Computed values

HSE06 on r2SCAN geometries gives an In atom (bonded to 6 O; 3.41 Å from the defect) at interstitial H (charge +1; as a hydroxyl; nearest metals Ga at 2.4 Å, Ga at 2.5 Å, Ga at 2.9 Å, Ga at 2.9 Å and In at 3.4 Å) in amorphous phase of In-Ga-Zn-O with 2:3:1 cation stoichiometry (remark: such values missed their lab check, which had only other elements; a learned potential made the glass) a ¹¹⁵In quadrupolar coupling constant C_Q of 158 MHz.
DFT-r2SCAN predicts that fcc Rh symmetric tilt Σ5 (210)/[001] GB with Ge solute (0.81 nm² per solute atom) (remark: only its sign was checked against measurements; the host has moments that may be an artifact) has a Rice-Wang change in work of separation per solute atom, solute at its most stable site on either fracture surface (negative if embrittling) of -0.80 eV and a change in work of separation per area, solute in the most favourable surface site on either side of the fracture of -0.16 J/m².
rev-vdW-DF2 with HSE06 band edges predicts that a substitutional vanadium impurity at the Al site in Al1 In1 P2 [P-4m2, no. 115] (Δμ_i = 0 for all elements, relative to the elemental phases) (remark: not checked against measurements) has an E_form (E_F at midgap) of 1.55 eV and a ground-state defect charge for E_F − E_V = E_g/2 of 0.00 e.
r2SCAN molecular dynamics predicts that one impact of a neutral 5 eV Cl atom on monoclinic-phase HfO2(-111) without adsorbates (0 K slab, normal-incidence trajectory whose line lies 0.80 Å from O 1.2 Å under the top and 1.59 Å from Hf 1.2 Å under the top, taken at the projectile's force maximum) (remark: one trajectory, not a mean) has a net force on the projectile of 10.0 eV/Å, a distance between the projectile and the nearest Hf atom of 2.08 angstrom and a depth of the projectile relative to the highest host atom (positive below, negative above) of -0.18 angstrom.
DFT-PBEsol gives perovskite BaTiO3 with 1 Sr for Ba and 1 Zr for Ti in 8 formula units (one quasi-random cell, stress-free) (remark: not checked against measurements) a ΔE vs. 0.875 BaTiO3 (perovskite) + 0.125 SrZrO3 (perovskite) of 0.9 meV per formula unit.
DFT-r2SCAN predicts that an O atom (bonded to 3 In; 3.57 Å from the defect) at an O vacancy holding two H (charge +2; as one H on metal and a hydroxyl; the missing O was bonded to 3 In and 1 Zn; nearest metals In at 2.1 Å, In at 2.1 Å, In at 2.6 Å, Zn at 2.9 Å and In at 3.2 Å) in amorphous In-Zn oxide (In:Zn = 2:1) (remark: not checked against measurements; a learned potential made the glass; without the cell's charged background, about 0.2 eV higher per unit of positive charge; with the core hole its sign may differ) has an O 1s binding energy shift without final-state effects, relative to the O average in the defect-free film of -0.03 eV and a change in the atom's initial-state O 1s binding energy on introducing the defect of 0.03 eV.
ωB97X-D3(BJ) gives an intermediate of the gas-phase protolysis Ti(N(CH3)2)3Cp + HCOOH → Ti(N(CH3)2)2(HCOO)Cp + HN(CH3)2 (singlet state, with the old Ti-N and the new H-N as its only reacting bonds) a relative entropy at 298 K and 1 bar (vs. separated reactants) of -187.9 J/(mol K) and a net Hirshfeld charge on the first reactant moiety of 0.46 e.
HSE06 on r2SCAN geometries gives AlN (P63mc) with Ge on 2.78% of the Al sites (1.3×10²¹ cm⁻³) (periodic array of neutral dopants, at the undoped r2SCAN lattice, no spin-orbit coupling) (remark: not checked against measurements) a calculated mean energy of the minority-spin Ge s level in the gap (above the valence band edge) of 5.57 eV, a calculated bottom of the minority-spin Ge s level in the gap (above the valence band edge) of 5.57 eV, a calculated top of the minority-spin Ge s level in the gap (above the valence band edge) of 5.57 eV, a filling of the minority-spin Ge s level in the gap of 0.0 % and a share on Ge of the minority-spin Ge s level in the gap of 34 %.
RPBE on rescaled r2SCAN geometries gives a freestanding 2-nm-diameter nanowire oriented along the [110] direction of tungsten disilicide (WSi2) [I4/mmm, no. 139] (wire stoichiometry W36Si70, 106 atoms in the 1D unit cell, temperature 300 K, axial current flow) (remark: not checked against measurements) a ballistic Landauer conductance of 9.06 G₀, a ballistic electrical conductance divided by cross-section area of 0.220 ×10¹⁵ S/m², a conductance per unit cross section relative to bulk in the ballistic limit of 1.66 and a relative conductivity σ/σ_bulk (constant-τ approximation, same τ for both) of 0.459.
RPBE//rev-vdW-DF2 predicts that H loss from adsorbed HCOOH to give COOH* and H* on Ir(111) after preadsorption of 1.9 C5H5 per nm² (surface cell area 1.61 nm²) (remark: the layer has a lower arrangement that the search missed; the clean surface's cell may differ in width) has a ΔE_a,app (covered − clean), with gas-phase reference states of -0.15 eV.
DFT-HSE06 gives a substitutional Zn impurity at the Sn site next to a H interstitial in tetragonal rutile stannic oxide (charge 0, spin 1/2, about C1 symmetry, nucleus: Sn with 6 O at 2.05 to 2.08 Å, 4.85 Å from the atom with the most spin) (remark: the isotropic part lacks core polarization) a principal ¹¹⁹Sn hyperfine coupling constant of smallest magnitude of 10.2 MHz, a principal ¹¹⁹Sn hyperfine coupling constant of intermediate magnitude of 13.3 MHz and a principal ¹¹⁹Sn hyperfine coupling constant of largest magnitude of 13.4 MHz.
DFT-r2SCAN predicts that a substitutional Cl impurity at the Se site next to a substitutional P impurity at the Se site in 2H-tungsten diselenide [P6_3/mmc, no. 194] (2H polytype, at the measured lattice, charge 0, C3v symmetry, local vibrational mode: the highest of 2) has a kinetic energy distribution (KED) fraction for the P atom in the defect of 0.84, a kinetic energy distribution (KED) fraction for the Cl atom in the defect of 0.06, a largest single-atom fractional contribution to the mode kinetic energy among the 3 W neighbors 2.43 Å away from the P of the defect of 0.03, a squared amplitude of the normalized mass-weighted eigenvector on a W atom 2.43 Å from the defect P, 2nd largest of 3 such values of 0.03, a kinetic energy fraction of the mode localised on the 3rd largest contributor of the 3 W neighbours at 2.43 Å from the defect P of 0.03 and a polar angle θ of the displacement relative to c (defect P) of 1 deg.
PBEsol ΔSCF on r2SCAN geometries predicts that a substitutional N impurity at the O site next to a substitutional Zr impurity at the Sc site in cubic scandium(III) oxide (charge 0, on the Sc site with 6 O at 2.08 to 2.16 Å, atom: Zr with 1 N at 2.02 Å and 5 O at 2.09 to 2.19 Å, part of the defect) (remark: such values missed their lab check, which had only other elements) has a Zr 3d core-level binding energy shift relative to substitutional Zr on the Sc site in charge state +1 of -0.94 eV.
RPBE ΔSCF on r2SCAN+rVV10 geometries gives an N atom (in C2H6N; bonded to 2 C, and to 2 W of the surface) of the adsorbed product of the step Hf(NMe2)4 → Hf(NMe2)3* + NMe2* on O-covered W(110) (0.50 ML, threefold sites, 2×1) (adsorbed at an areal density of 0.88/nm²) (remark: its lab check passed, but had no case like this; the product may have lower forms) a N 1s core-level binding energy (CLBE, Fermi-level reference, aligned to one measured peak) of 398.56 eV.
r2SCAN+rVV10 gives the reaction Mg(dmae)* + Cl* → Mg vacancy + MgCl(dmae)(g) (dmae = 2-dimethylaminoethoxide) at a top Mg atom (originally bonded to 5 Cl) on MgCl2(10-14) slab (1.56 nm² surface cell) (remark: not checked against measurements) an E_des of the etch product of 4.05 eV.
DFT-r2SCAN gives S bound to the N vacancy in molybdenum mononitride (MoN) [Pnma, no. 62] (S adjacent to 6 Mo and 6 N) a d_min(S-Mo) of 2.31 angstrom, a d_min(S-N) of 2.85 angstrom and a S offset from the closest perfect-lattice N position (a vacancy) of 0.06 angstrom.